First-principles data

Crystal	Symmetry	Functional	Energy of mixing from InSb and InBi in the F-43m structure [meV/atom]
cubic BiIn4Sb3	No. 215	r2SCAN-L	5.748